Calculated properties

r2SCAN run on Sc3NiIr2 (P-3m1), 193Ir Mössbauer spectrum finished: mean isomer shift δ with respect to metallic iridium = 1.75 mm/s
r²SCAN+rVV10 run on YVSeS3 (P-1) finished: ∂E_g/∂p = -97.4 meV/GPa, calculated band-gap deformation potential dE_g/d ln V = 1.87 eV, calculated slope of the minimum direct gap vs. ln(V/V_0) = 2.08 eV, K = 19.2 GPa
r2SCAN run on ScPd6Au (P4/mmm) finished: plasma frequency = 4.72 eV, square root of the mean-square Fermi velocity = 3.94 ×10⁵ m/s, ρ_0λ product = 10.7 ×10⁻¹⁶ Ω m², minimum plasma frequency = 4.35 eV, ħω_p (max) = 4.89 eV, resistivity scaling figure of merit ρλ for the best axis = 10.2 ×10⁻¹⁶ Ω m²
HSE06 run on SrFeTeO6 (P-31c) finished: max. abs. magnetic moment per Fe atom (within atomic spheres) = 3.38 μ_B, max. abs. magnetic moment per O atom (within atomic spheres) = 0.11 μ_B
r2SCAN run on La6Au2In (Immm) finished: DOS(E_F) = 1.24 per eV per atom
r2SCAN run on Rh2MoO6 (P4_2/mnm) finished: main component V_zz of the EFG tensor at Rh = 3.01 ×10²¹ V/m², EFG asymmetry parameter η at the Rh site = 0.85, main component V_zz of the EFG tensor at Mo = 1.77 ×10²¹ V/m², EFG asymmetry parameter η at the Mo site = 0.67, absolute value of the nuclear quadrupole coupling constant of molybdenum = 0.943 MHz, position of the highest-frequency peak in the molybdenum NQR spectrum = 0.264 MHz
r2SCAN run on Sc2RuAu (Fm-3m) finished: real relative permittivity (n² − k²) at 633 nm = -2.0, optical dielectric constant (imaginary part, 633 nm) = 9.9
r2SCAN run on YPd12Bi3 (P4/mmm) finished: Bi 6p PDOS per atom integrated over occupied states = 3.0, mean energy of the filled bismuth 6p states measured from the Fermi level = -4.72 eV